Computed values

1. CeTi2O6(10-11) surface (space group No. 162), 13.0 Å thick: DFT (r2SCAN) electron affinity 5.50 eV
2. MgLa3Al2 (space group No. 123), Ga atom occupying an Al lattice site, 1 of 8 replaced: DFT (PBEsol) density of states within about 0.4 eV of the Fermi energy 0.761 states/eV per atom
3. VRuAg2 (space group P4/nmm), (100) surface, 8.8 Å film: r2SCAN+SOC (remark: doubtful: it includes the strain energy of another functional's geometry) surface energy γ 1.84 J/m^2
4. Ca4Te3Se (space group No. 221), neutral Te-site vacancy, supercell of 32 atoms: DFT (PBEsol) calculated widest DOS gap near the Fermi level E_F 1.322 eV, calculated energy separation between the highest filled and lowest empty states 0.174 eV
5. MoGeO4 (space group No. 109), neutral Mo-site vacancy, supercell size: 24 atoms, reference: pure elements: DFT (r2SCAN) energy of formation 5.08 eV
6. V6CrOs5 (space group No. 71): DFT (PBEsol) calculated band-gap energy 0.00 eV
7. Fr2Zn2Te3(010) surface (space group No. 12), 11.2 Å thick: HSE12s (remark: doubtful: the cell's symmetry or starting geometry may have kept it from a lower structure) electron affinity 2.32 eV
8. CaTaNb2O8 (space group No. 8): DFT (r2SCAN) average distance from Nb to its 5 nearest neighbors 1.987 angstrom, average distance from Ta to its 5 nearest neighbors 1.993 angstrom
9. CoPdAs6 (space group No. 12), Ge atom occupying an As lattice site (site 3 of 4), 1 of 24 replaced: DFT (r2SCAN) lattice parameter a 11.83 angstrom, lattice constant b 8.419 angstrom, c 8.443 angstrom, average of the 4 shortest interatomic distances from the doping site 2.480 angstrom, relative change in volume per atom -0.298 %
10. Ti2Co3Al3 (space group No. 99), Pb atom occupying an Al lattice site (12-fold site), 1 of 12 replaced: DFT (PBEsol) ΔE_sub 1.74 eV
11. BaCdOSe (space group No. 186): DFT (r2SCAN) calculated widest DOS gap near the Fermi level E_F 2.112 eV, calculated energy separation between the highest filled and lowest empty states 2.112 eV
12. Cs2IrCl4Br2(100) surface (space group No. 139), 11.1 Å thick: DFT (PBEsol) work function Φ 5.97 eV
13. ZrTiSe3Te (space group No. 6), neutral Te antisite on the Ti site (next to 6 Se), supercell of 24 atoms: HSE06+D3(BJ) density of states within about 0.4 eV of the Fermi energy 0.157 states/eV per atom
14. Nb6SnS8 (space group No. 147): DFT-LDA density of states within about 0.4 eV of the Fermi energy 0.361 states/eV per atom
15. MgPt6Sn (space group No. 123), neutral Pt-site vacancy (next to 4 Mg and 8 Pt), supercell of 32 atoms: DFT (PBEsol) density of states within about 0.4 eV of the Fermi energy 0.633 states/eV per atom
16. BaCoGa6 (space group No. 123): vdW-DF-cx (remark: doubtful: it includes the strain energy of another functional's geometry) formation energy per atom -0.36 eV per atom